First-principles data

Within HSE06+D3(BJ), an As substitutional on S (As_S) (3-fold site) in stibnite Sb2S3 (1 out of 24) is found to have a calculated largest gap near EF of 1.431 eV and a calculated energy separation between the highest filled and lowest empty states of 0.000 eV. In the lab, undoped Sb2S3 (Pnma) shows a band gap of 1.63 eV (300 K, direct).